[r2SCAN+rVV10//rev-vdW-DF2] the reaction HCOOH* → CHOH* + O* on Ru(10-15) precovered with 8.9 CO per nm², 1.35 nm² cell (remark: the same calculation in rev-vdW-DF2 missed its lab check on clean surfaces' barriers; the layer rearranges into a higher form than its reference, and a lower one may exist; the barrier may be too high, as the path starts above the reactants' lowest state; the search may have missed a lower arrangement of the layer): activation energy from the adsorbed reactant = 1.26 eV, activation energy of the reverse reaction from the separately adsorbed products = 0.92 eV
[RPBE//rev-vdW-DF2] O-transfer step from adsorbed CHCCHCCHO to the Rh(100) surface, CHCCHCCHO* → CHCCHCCH* + O*: activation energy from the adsorbed reactant = 1.12 eV